Computed values

MgScPdSn (F-43m, no. 216) by BLYP → formation energy -0.59 eV atom⁻¹
Hf3PtCu2 (P4/mmm, no. 123) by hybrid DFT (HSE06) → formation energy -0.40 eV atom⁻¹
Ca3ZnAg2 (P4/mmm) by TM → formation energy -0.15 eV atom⁻¹
NaAlP2Se6 (C2, no. 5) by PET-MAD-S 1.6+D3(BJ) (machine-learned potential) → formation energy -0.60 eV atom⁻¹
WCo3Al2 (P4/mmm, no. 123) by r²SCAN+rVV10 → formation energy -0.30 eV atom⁻¹
BaZnIn3 (I-4m2) by PET-MAD-S 1.6 (machine-learned potential) → formation energy -0.45 eV atom⁻¹
ordered Ba1.5Sr0.5N2Cl (P1, no. 1) by PET-OMat-S (machine-learned potential) → formation energy -1.27 eV atom⁻¹
AgHg2AlTe4 (I-42m, no. 121) by DFT (r2SCAN) → formation energy -0.32 eV atom⁻¹